Calculated properties

first transition state in the aqueous cleavage of the Ge-N bond of Ge(OH)3-NH2 (a cluster model of the oxidised surface of a nitride of Ge) by acid hydrolysis with H3O⁺, 3 further explicit waters, etchant at 1 mol/L, associative path; at this point: Ge-O forms by B3LYP-D4/C-PCM → Ge–N_LG distance (LG: leaving group) 1.944 angstrom, modulus of the imaginary frequency ω_i 91 1/cm, incipient Ge–O bond length 2.908 angstrom, angle between the forming bond and the leaving-group bond 166 degrees
an isolated pair of neutral Cl and Hg atoms, lowest electronic state found, spin-unrestricted by scalar-relativistic ωB97M-V (remark: unlike r2SCAN's) → number of spin-up minus spin-down electrons with the atoms 0.35 Å apart 1, number of spin-up minus spin-down electrons with the atoms 0.4 Å apart 1
gas-phase reaction Pt(acac)2 → Pt(acac) + acac, acac: acetylacetonate by a collision-limit estimate on PBE0-D3(BJ) with Lindemann falloff (remark: not checked against measurements) → log₁₀ k_ub (s⁻¹), upper bound at T = 300 °C and p(N2) = 100 Pa -19.4
Pca2₁ Hf0.5Zr0.5O2 with 6.25% Ti on the cation sites, Hf15Zr15Ti2O64 SQS (one configuration), (001) film, in-plane strain -2% biaxial, single domain, long axis labelled 1, polarization axis labelled 3 with its sense taken from the fluorite parent by r2SCAN+rVV10 (remark: not checked against measurements) → d33,eff of a clamped film along the film normal -2.08 pm/V
the aqueous cleavage of the Si-N bond of Si(NH2)3-NHBH2 (a cluster model of SiBN) by acid hydrolysis with H3O⁺, 3 further explicit waters, etchant at 1 mol/L, associative path by PBE0-D3(BJ)/SMD//B3LYP-D4 (remark: this method missed its lab check) → relative Gibbs energy of intermediate 3 (adduct, 25 °C, separated reactants = 0) -102.5 kJ/mol, Gibbs energy of the fourth transition state relative to the separated reactants (Si-N breaks and 3 H transfers, 25 °C) 11.3 kJ/mol, Gibbs free energy of the product complex relative to the separated reactants at 25 °C -122.8 kJ/mol
free-standing (001) slab of polar orthorhombic (Pca21) HfO2 with 6 cation layers, polar axis [001], (1×2) surface cell of 52 Å² with 3 × (F⁻ adsorbed on the P+ surface, F substituted for O on the P− surface) by r2SCAN+rVV10 (remark: not checked against measurements; it may have no barrier to the lower form; only metastable) → mean cation–O bond length for 3-coordinate O on the negatively polarized surface 2.11 angstrom, mean Bader charge q_B of oxygen with 3 cation neighbours at the negatively polarised face -1.31 e, mean cation–O bond length for 4-coordinate O on the negatively polarized surface 2.17 angstrom, mean Bader charge q_B of oxygen with 4 cation neighbours at the negatively polarised face -1.34 e
gas-phase reaction Y(tBu)Cl2 → YCl2 + tBu by ωB97M-V//PBE0-D3(BJ) (remark: not checked against measurements) → bond dissociation enthalpy, ΔH_298 248.1 kJ/mol, reaction Gibbs energy, Δ_rG, at T = 298 K and p = 1 bar 195 kJ/mol, reaction Gibbs energy, Δ_rG, at T = 500 K and p = 1 bar 158 kJ/mol, reaction Gibbs energy, Δ_rG, at T = 700 K and p = 1 bar 120 kJ/mol
amorphous Al2O3 film surface with an areal OH density of 7.2/nm², reaction O-H* + GaMe3 → O-GaMe2* + CH4 (GaMe3 = trimethylgallium) at a full inhibitor layer of (dimethylamino)trimethylsilane (bound by SiMe3(NMe2) + H* → SiC3H9* + C2H7N; 2.7 per nm²), less one molecule per cell,, 1.11 nm² supercell by HSE06-D3(BJ)//r2SCAN+rVV10 (remark: not checked against measurements; one patch of a glass that a learned potential made; the slab has a lower form) → transition-state energy referenced to the reactants at infinite separation -0.81 eV, E_a from the adsorbed state 0.49 eV, inhibitor-induced shift in transition-state energy (inhibited minus uninhibited surface, each at its best site) -0.02 eV, reaction energy before product desorption, relative to the separated reactants -2.66 eV, reaction energy from the separated reactants to the separated products -2.38 eV
free pair of neutral silicon and gold atoms, lowest electronic state found, head-on collision, vs. center-of-mass energy by scalar-relativistic r2SCAN (remark: not checked against measurements) → internuclear separation at closest approach for E = 1 eV 1.705 angstrom, internuclear separation at closest approach for E = 3 eV 1.639 angstrom, internuclear separation at closest approach for E = 10 eV 1.493 angstrom, internuclear separation at closest approach for E = 30 eV 1.297 angstrom, internuclear separation at closest approach for E = 100 eV 1.048 angstrom, internuclear separation at closest approach for E = 300 eV 0.817 angstrom
reaction Ni(tmeda)Cl* + Al(CH3)2Cl2* → Ni(tmeda)(CH3)Cl* + Al(CH3)Cl2* on Al/Ni-terminated NiAl(110), tmeda: tetramethylethylenediamine by r2SCAN+rVV10//rev-vdW-DF2 (remark: this method puts whole depositions too far uphill; a bond is so stretched that an adsorbate may be little more than its pieces) → reaction energy relative to isolated adsorbed species, without coadsorbate interactions 0.28 eV
second transition state in the aqueous cleavage of the Si-Si bond of Si(SiH3)(OH)2-SiH3 (a cluster model of silicon) by NH2O⁻, 3 further explicit waters, etchant at 1 mol/L, associative path; at this point: Si-Si breaks by ωB97M-V/SMD//B3LYP-D4 → WBI(Si–Si_leaving) 0.26, partial charge on the central Si from IAO population analysis 1.41 e, leaving Si atom charge (IAO) -0.22 e
amorphous mixed oxide of indium, gallium and zinc in the atomic proportions 4:1:1, H atom (of a hydroxyl; nearest O at 0.999 and 1.66 Å; its O has In at 2.07 Å (which has 5 O), In at 2.16 Å (6 O)) at interstitial H (charge +1; as a hydroxyl; nearest metals In at 2.7 Å, In at 2.8 Å, In at 2.9 Å, In at 3.0 Å and In at 3.1 Å) by r²SCAN (remark: such values missed their lab check, which had only other elements; a learned potential made the glass; includes a lasting rearrangement of the glass) → C_Q(²H) 0.197 MHz, asymmetry parameter of the nuclear quadrupole interaction 0.04